[LAK on r2SCAN geometries] indium zinc oxide (amorphous, 2 In per 1 Zn), O atom (bonded to 2 In and 2 Zn; 3.98 Å from the defect) at interstitial H (charge -1; as a hydroxyl; nearest metals In at 2.4 Å, In at 2.5 Å, Zn at 2.6 Å, In at 2.7 Å and In at 2.8 Å) (remark: such values missed their lab check; a learned potential made the glass; it may ionize in a larger cell; metals trap two of the electrons, and in HSE06 such forms are almost never as stable as charge +1; includes a lasting rearrangement of the glass): quadrupole coupling C_Q of ¹⁷O = 2.21 MHz